DFT results

Crystal, Symmetry, Functional, Remark, Formation energy per atom [eV/atom]
Sr2Sn3O8 (strontium tin oxide), C2/m, SevenNet-l3i5 (machine-learned potential), -, -2.11
RbLiSnBr5Cl, P1, DFT-PBEsol, -, -1.29
Cd2S3TeZn2, R3m, DFT-PBEsol, -, -0.57
Mg2Pb2SnS5 (magnesium lead tin sulfide), R-3m, MACE-MPA-0 (machine-learned potential), -, -0.81
BaAg2BiAs (barium silver bismuth arsenide), P4/nmm, TM, doubtful: it includes the strain energy of another functional's geometry, -0.48
BC2LaY, I4mm, hybrid DFT (HSE06), doubtful: it includes the strain energy of another functional's geometry, -0.41
TaNbW4Mo2, P-4m2, DFT (r2SCAN), -, -0.10
intermetallic Mg4Sc5Ni, P4/mmm, SevenNet-0 (machine-learned potential), doubtful: it relaxed to a cell whose proportions differ from the given one's by over 8%, -0.15